First-principles data

[r2SCAN+rVV10] clean m-HfO2(-111) surface with an adsorbed Nb_2 cluster (remark: this method missed its lab check; reactions weren't searched for, so a lower one may exist): energy of the surface-bond-breaking configuration relative to the lowest-energy intact configuration = -0.01 eV